DFT results

Crystal & Method & Energy change in the hop [eV] & Migration barrier [eV] \\
\hline
O hopping along O-Si⁴⁺-O in amorphous SiO2, model G (around 70: Si-O-Si 132° and 141°) & PET-MAD (a learned potential) & 1.16 & 1.44 \\
elementary germanium diffusion step from O to O past Si⁴⁺ at the interface of SiO2 with (001)-oriented silicon (structural model A, site 19, Si-O-Si bridges of 144° and 155°) & HSE06 (CP2K, on a learned potential's structure) & 1.18 & 1.97 \\
Si diffusion via the O–Si⁴⁺–O path at the +0.7%-strained SiO2/Si(001) interface (model A, hop around site 28, ∠Si–O–Si = 148° and 148°) & HSE06 (CP2K, on relaxed structures, mesh: 1) & -0.321 & 1.72 \\